Task: estimate the DFT-PBEsol result for the point defect As<sub>Te</sub> in Pb<sub>2</sub>SeTe (Pmn2<sub>1</sub>, #31) (substitution level 1/8).
Answer: lattice constant a 4.431 Å, lattice constant b 12.54 Å, lattice constant c 4.381 Å, mean distance from the doped site to its 6 nearest neighbours 2.981 Å and change in volume per atom -1.903 %